Calculated properties

1. tetragonal V3As2O9 (P4bm): r2SCAN+U (remark: the magnetic order is undecided) magnetic moment per atom 0.07 Bohr magnetons per atom